First-principles data

Crystal & Space group & System & Method & Remark & Result \\
\hline
Mg2GaAl2(001) slab & P2/m & thickness t = 20.7 Å & HSE & - & work function Φ 4.03 eV \\
La4As3Se & P2/c & neutral V_As center (site 1 of 3), 32 atoms/cell & GGA-PBEsol & - & DOS within ~0.4 eV of EF 0.407 states/eV per atom \\
LaZr2Ga2 & I4/mmm & - & r2SCAN+SOC & - & DOS within ~0.4 eV of EF 1.073 states/eV per atom \\
Sn2GeBr6 & P-31m & - & vdW-DF2 & - & bulk modulus B0 16 GPa \\
Na3Ag3Mn3Te5S & Cm & closely spaced dopants & HSE & not the ground state & shortest S–S distance 4.178 Å \\
Mn2Fe2Co(10-11) slab & R-3m & thickness t = 4.2 Å & MEAM (force field) & - & E_surf 1.98 J m-2 \\
Ca2Au2Al & - & thin (100)-oriented layer, thickness ≈ 15 Å, indices referred to the ordered cell & vdW-DF-C09 & - & DOS within ~0.2 eV of EF 0.514 states/eV per atom \\
cotunnite HfO2 & Pnma & Mg_Hf center, substituted fraction x = 1/8 & GGA-PBEsol & - & substitution energy E_sub 7.00 eV \\
ZrTi5Pt4Ni2 & Pm & - & r²SCAN & - & calculated VBM–CBM gap 0.00 eV \\
TaPd2Cu & P4/mmm & (110) surface, 10.0 Å film & rev-vdW-DF2 & doubtful: it includes the strain energy of another functional's geometry & E_surf 2.17 J m-2 \\
Y3CuZn2 & P4/mmm & - & HSE12 & - & calculated VBM–CBM gap 0.00 eV \\
Pd8Ni3Pt & P1 & - & SevenNet-l3i5 (machine-learned potential) & - & Debye temperature derived from elastic moduli 257.4 K \\
In5As4Sb & Cm & neutral In_i center, 30-atom cell, μi = μi(pure element) & HSE & doubtful: it includes the strain energy of another functional's geometry & E_form 2.74 eV \\
BeSnPAs & Cc & B_Be center, substituted fraction x = 1/8 & r2SCAN+D3(BJ)-ATM & - & calculated largest energy gap near the Fermi level 0.633 eV; calculated energy gap between occupied and unoccupied states 0.000 eV \\
Hf2TaS4Se2 & P-3m1 & As_S center (site 2 of 2), substituted fraction x = 1/16 & r2SCAN+D3(BJ) & doubtful & substitution energy E_sub 2.73 eV \\
KNaCdSnS4 & I-4 & - & HSE & - & calculated largest energy gap near the Fermi level 3.069 eV; calculated energy gap between occupied and unoccupied states 3.069 eV \\
ScZrTiAl & P4/nmm & neutral Zr_Ti center, 32 atoms/cell & OFR2 & - & DOS within ~0.4 eV of EF 1.018 states/eV per atom \\
Mg2Zn3S4Te(11-20) slab & R3m & thickness t = 7.9 Å & GGA-PBEsol & - & E_vac − E_VBM 5.73 eV \\
La2Sr2Zn & Fmmm & - & vdW-DF-cx & - & DOS within ~0.4 eV of EF 1.281 states/eV per atom \\
Al2SiTe(110) slab & I-42d & thickness t = 10.5 Å & r2SCAN+SOC & - & E_vac − E_VBM 5.11 eV \\
Ge7Si2C3 & Cm & - & GFN1-xTB (tight binding) & - & DOS within ~0.4 eV of EF 0.058 states/eV per atom \\
Ti2N2S & Cmc21 & (010) surface, 11.8 Å film & optB88-vdW & - & E_vac − E_VBM 6.05 eV \\
Na2SrO2(11-20) slab & P-3m1 & thickness t = 9.4 Å & HSE & - & electron affinity 1.34 eV \\
Pt4GaSi & P4/mmm & Ge substituting for Ga, 1 in 4 & r²SCAN & doubtful & DOS within ~0.4 eV of EF 0.241 states/eV per atom \\
MgZnBi & - & Sb_Bi center in a sheet, substituted fraction x = 1/8 & HSE & - & calculated energy gap between occupied and unoccupied states 0.000 eV \\
Mg6Sn5Bi & C2/m & Ge_Sn center (site 3 of 3), substituted fraction x = 1/10 & GGA-PBEsol & - & DOS within ~0.4 eV of EF 0.412 states/eV per atom \\
Ti6SiC2 & P-6 & - & MACE-MPA-0 (machine-learned potential) & - & enthalpy of formation -0.51 eV atom⁻¹ \\
PtSbAs & P21/c & - & r²SCAN & - & calculated VBM–CBM gap 0.00 eV \\
CdCo2F6(10-10) slab & P-31m & thickness t = 4.5 Å & GGA-PBEsol & - & E_surf 0.73 J m-2 \\
MgYSc4Se8 & R3m & S_Se center (next to 1 Mg and 3 Sc), substituted fraction x = 1/16 & r2SCAN+SOC & doubtful: it includes the strain energy of another functional's geometry & substitution energy E_sub -0.34 eV \\
YBiO3 & C2/c & Pb_Bi center, substituted fraction x = 1/8 & r2SCAN+rVV10 & doubtful: it includes the strain energy of another functional's geometry & substitution energy E_sub 1.38 eV \\
Hg3SeTe2(010) slab & Imm2 & thickness t = 6.8 Å & HSE & - & calculated VBM–CBM gap 1.42 eV \\